{"compound": "a-InGaZnO₄ model prepared by cooling at 270 K/ps", "system": "Ga atom (bonded to 4 O; 3.41 Å from the defect) at interstitial H (charge -1; as a hydroxyl; nearest metals Zn at 2.5 Å, Ga at 2.8 Å, In at 2.9 Å, Zn at 3.0 Å and Ga at 3.1 Å)", "method": "r2SCAN", "remark": "such values missed their lab check; a learned potential made the glass; metals trap two of the electrons, and in HSE06 such forms are almost never as stable as charge +1; includes a lasting rearrangement of the glass", "⁷¹Ga quadrupolar coupling constant C_Q [MHz]": 27.6, "asymmetry parameter η of the electric field gradient tensor": 0.69}